rev-vdW-DF2//r2SCAN+rVV10 predicts that the reaction O-H* + SiMe3(OMe) + NH3 → O-SiMe3* + MeOH + NH3 (first ligand exchange) on low-cristobalite SiO₂(101) with 4.9 single silanol groups per square nanometre (surface cell area 1.63 nm²) (remark: not checked against measurements) has an E_ads of both co-adsorbed molecules before reaction (negative if bound) of -1.46 eV, an overall reaction energy, from separated reactants to separated products of -0.29 eV, a reaction energy at the most stable site found, from separated reactants to separated products of -0.42 eV, a reaction energy to the adsorbed product state, referenced to the separated reactants, before desorption of -1.30 eV and a total desorption energy for the two gaseous byproducts of 1.01 eV.